DFT results

the gas-phase dissociative ionization e⁻ + Mo(PhEt) → Mo⁺ + PhEt + 2 e⁻, PhEt: ethylbenzene by B2GP-PLYP-D3(BJ)//ωB97X-D3(BJ) (remark: not checked against measurements) → thermochemical threshold at 0 K 8.60 eV
freestanding HfO$_{2}$ membrane with (101) faces and 5 cation layers, derived from the tetragonal P42/nmc polymorph, indexing cell 3.6 Å × 3.6 Å × 5.2 Å, O-to-NH substitution density of 2 per 45 Å² per side by one-shot HSE06 on r2SCAN+rVV10 orbitals and geometries (remark: not checked against measurements; it may have no barrier to the lower form; sensitive to the arrangement of H; only metastable) → shift in bulk-based ionization potential from the bare-slab value (averaged over both surfaces) -0.97 eV
amorphous SiO$_{2}$ with an OH coverage of 4.1 nm⁻², etch step (*O)2SiF2 + HF(g) + HF(g) → (*O)SiF3 + *OH + HF(g) (HF breaking the Si-O back bond, with a second HF as the proton's relay), initial Si site coordination: 2 F at 1.58/1.58 Å + 2 O at 1.59/1.61 Å, A$_{cell}$ = 1.45 nm² by ωB97M-V//r2SCAN+rVV10 with a CCSD(T) cluster correction (remark: not checked against measurements; one patch of a glass that a learned potential made; one site of one small amorphous model; the reference surface relaxed to a lower form; the surface is metastable, as it has a lower form) → co-adsorption energy of both molecules before reaction (negative if bound) -0.98 eV, ΔE$_{rxn}$ (separated reactants → separated products) -0.24 eV, energy change from the separated reactants to the products as adsorbed, desorption not included -0.89 eV
amorphous InGaZnO4, Zn atom (bonded to 4 O; 2.10 Å from the defect) at interstitial H (charge -1; as a hydroxyl; nearest metals Zn at 2.1 Å, Ga at 2.4 Å, In at 2.5 Å, Zn at 2.6 Å and Zn at 2.7 Å) by DFT-r2SCAN (remark: not checked against measurements; a learned potential made the glass; metals trap two of the electrons, and in HSE06 such forms are almost never as stable as charge +1; includes a lasting rearrangement of the glass; without the cell's charged background, about 0.2 eV higher per unit of positive charge; with the core hole its sign may differ) → initial-state Zn 1s core-level binding energy shift relative to the Zn average in the defect-free film 0.20 eV, initial-state contribution to the Zn 1s binding energy shift, referenced to the same atom with no defect present 0.58 eV
cyclo[CH$_{2}$CH$_{2}$CH$_{2}$CH$_{2}$CH]_ads → cyclo[CH$_{2}$CH$_{2}$CH$_{2}$CHCH]_ads + H_ads at the molybdenum (110) surface by r2SCAN+rVV10//rev-vdW-DF2 (remark: the same calculation in rev-vdW-DF2 missed its lab check) → E$_{TS}$ − E$_{IS}$, with the adsorbed reactant as initial state 0.23 eV
hcp Ru(0001) / 7 O atoms nm⁻² / hcp Ru(0001), stack order bottom → top, close-packed rows ∥ by DFT-PBEsol (remark: the same calculation in r2SCAN missed its lab check; an idealized interface; the parted faces rebuild; a lower structure may exist) → W$_{sep}$,min 3.69 J/m^2
gaseous AlMe(NSi2H6), name: (disilylamido)(methyl)aluminium by ωB97M-V//ωB97X-D3(BJ) (remark: not checked against measurements) → electron affinity (adiabatic) 1.52 eV
gaseous MnO(OH), name: hydroxooxomanganese by ωB97M-V//ωB97X-D3(BJ) (remark: not checked against measurements; spin-contaminated) → vertical ionization energy 9.99 eV, ionization energy (adiabatic) 9.48 eV, vertical first electron affinity 1.80 eV, electron affinity (adiabatic) 1.95 eV, anion VDE 2.14 eV
wurtzite-structure AlN with 16.7% of its cation sites occupied by La, film orientation (0001), -2% biaxial strain, single quasi-random Al$_{40}$La$_{8}$N$_{48}$ supercell, mono-domain by DFT-PBEsol (remark: the same calculation in r2SCAN+rVV10 missed its lab check) → effective thin-film piezoelectric coefficient d$_{33}$,f (substrate-clamped, along the surface normal) 3.25 pm/V
gallium segregated at the Cu(111)∥Ru(0001) coincidence interface, areal solute density 1/0.72 nm⁻², commensurate 13:12 surface cells, θ = 16.1°, ε(Ru) = -2.7%, -2.7% by DFT-r2SCAN (remark: not checked against measurements; an idealized interface, with no sites tried inside the Ru) → segregation energy at the most stable site, relative to a substitutional site in bulk Cu (negative = favorable segregation) -0.31 eV
vapor-phase elimination of atomic Cl from Si$_{2}$Cl$_{6}$ to give Si(SiCl$_{3}$)Cl$_{2}$ by CCSD(T)//ωB97X-D3(BJ) (remark: not checked against measurements) → BDE(0 K) 4.60 eV
Ni(CO) adsorbed on the Si-precovered (13.0 nm⁻²), Ni/Si-terminated (111) surface of NiSi, surface cell area 1.16 nm² by rev-vdW-DF2 (remark: this method missed its lab check on clean surfaces) → formation energy relative to Ni(s), CH$_{4}$(g), H$_{2}$O(g) and H$_{2}$(g) 1.05 eV, adsorption energy relative to that on the clean surface (positive = destabilized) 0.66 eV
4H-SiC, Si self-interstitial, 4H polytype, charge -1, spin 1/2, about C1 symmetry, nucleus: Si with 2 C at 1.84 to 1.87 Å and 4 Si at 2.04 to 2.55 Å, part of the defect, 2.04 Å from the atom with the most spin by DFT-HSE06 (remark: this charge is never the stable one; rough, as it's sensitive to the k-mesh; the isotropic part lacks core polarization) → ²⁹Si A-tensor principal component of least magnitude 6.20 MHz, intermediate-magnitude principal value of the ²⁹Si hyperfine tensor -6.55 MHz, largest-magnitude principal value of the ²⁹Si hyperfine tensor 7.28 MHz
12.5 cat.% Y + 6.25 cat.% Ce co-doped tetragonal HfO$_{2}$ (P42/nmc) with compensating O vacancies on 3.12% of O sites, zero stress, one Hf$_{26}$Y$_{4}$Ce$_{2}$O$_{62}$ special quasirandom structure (SQS) by DFT-PBEsol (remark: the same calculation in r2SCAN+rVV10 missed its lab check; the tetragonal cell is distorted, and is tetragonal only on average; linear only in small fields; functionals disagree widely) → mean static relative permittivity at constant strain 40.4, minimum principal value of the static relative permittivity tensor at fixed strain 23.8, intermediate principal clamped static permittivity ε^S 36.9, maximum principal value of the clamped static dielectric tensor (constant strain) 60.6
oxygen interstitial defect in amorphous In-Ga-Zn oxide of metal composition In:Ga:Zn = 3:1:2, site with a peroxide configuration at q = 0, one O bonded to two In (2.15, 2.17 Å), the other to Zn (2.00 Å) and In (2.26 Å) by HISS (remark: a learned potential made the glass; not checked against measurements, and a related check on crystals missed; a single hole may be bound too weakly; one site in one model) → trap depth E$_{c}$ − E$_{t}$ (1−/0) 0.99 eV, trap depth E$_{c}$ − E$_{t}$ (2−/1−) 1.79 eV, trap level E$_{t}$ − E$_{v}$ (1−/0) 2.13 eV, trap level E$_{t}$ − E$_{v}$ (2−/1−) 1.32 eV
otherwise bare Si(001)-2×1, band of the Si-Si stretch of SiH bonded to Ge and two Si (mixed with the motion of the slab's own bonds; one mode per cell) at the reacting site after the step SiH2* → SiH* + H* (bridging neighbouring atoms of two dimers in one row (Si and Ge)), cell area 2.4 nm² by DFT-PBEsol (remark: the product may have lower forms) → average length of the bonds undergoing the stretching vibration 2.373 Å
hydroxylated wurtzite ZnO(0001) surface with 5.6 OH per nm² in bridge sites, Cl atom (bonded to Mo, and to Zn of the surface; Cl-Mo 2.48 Å, Cl-surface Zn 2.42 Å) of intact adsorbed MoO2Cl2, coverage = 0.92/nm2 by PBEsol ΔSCF on r2SCAN+rVV10 geometries (remark: not checked against measurements; the slab has an unscreened polarization field; partly dissociated, with a bond stretched by over 18%; a bond of the surface opens) → Cl 2p3/2 binding energy shift relative to Cl bonded to Mo in gas-phase MoO$_{2}$Cl$_{2}$ -4.12 eV
the reaction CCC* → C2* + C* on Al-terminated RuAl(100) by harmonic transition-state theory on r2SCAN+rVV10//rev-vdW-DF2 (remark: the same calculation in rev-vdW-DF2 missed its lab check on barriers) → log10(k$_{f}$/s⁻¹) at 200 °C -0.1, log10(k$_{f}$/s⁻¹) at 300 °C 2.2, log10(k$_{f}$/s⁻¹) at 400 °C 3.8, log10(k$_{rev}$/s⁻¹) at 300 °C, per site at unit coverages 1.8
parallel bilayer of HfS2 on ZrS2 midway between AbC AbC and AbC BcA stacking, stacking listed bottom to top, anions in uppercase, layers strained to a common in-plane lattice constant by optB86b-vdW (remark: not checked against measurements) → dipole potential step (upper vacuum relative to lower vacuum) 27.8 mV
transformation of HF plus SiH$_{3}$(GeH$_{3}$) into SiH$_{3}$F plus GeH$_{4}$ under aqueous conditions, in pure water, 1 M undissociated molecules, continuum solvation only by LC-ωPBE-D3(BJ)/SMD//B3LYP-D4 (remark: checked against only a few measurements; the continuum hydrates HF too weakly) → free-energy change ΔG from reactants to products at 25 °C -90.6 kJ/mol
free-standing (110) slab of monoclinic (P21/c) ZrO$_{2}$ with 8 cation layers, NH groups replacing surface oxygen one for one, 3 per 39 Å² on each face by r2SCAN+rVV10 (remark: not checked against measurements) → surface stress component parallel to the 5.29 Å lattice vector (positive = tensile) -2.17 N/m, surface stress component perpendicular to the 5.29 Å axis (positive in tension) 0.90 N/m, shear surface stress abs(f$_{12}$) (axis 1 along the 5.29 Å lattice vector) 0.17 N/m
gas-phase reaction [La(NHMe)3]2 → 2 La(NHMe)3 by a collision-limit estimate on r2SCAN-D4//PBE0-D3(BJ) (remark: not checked against measurements) → upper bound on log10(k∞/s⁻¹) at 200 °C -2.6, upper bound on log10(k∞/s⁻¹) at 300 °C 1.1, upper bound on log10(k∞/s⁻¹) at 400 °C 3.6
Ta(NH)Br$_{4}$ on N-terminated ε-TaN(10$\bar{1}$1) by optB88-vdW//rev-vdW-DF2 (remark: the same calculation in rev-vdW-DF2 missed its lab check) → formation energy relative to Ta(s), HBr(g), NH$_{3}$(g) and H$_{2}$(g) -9.30 eV
polar orthorhombic (Pca21) Hf0.5Zr0.5O2 with S on 3.12% of the anion sites, zero stress, one Hf$_{16}$Zr$_{16}$O$_{62}$S$_{2}$ special quasirandom structure (SQS) by DFT (LDA) (remark: not checked against measurements) → bulk modulus (Voigt–Reuss–Hill average) 221 GPa, VRH shear modulus 106 GPa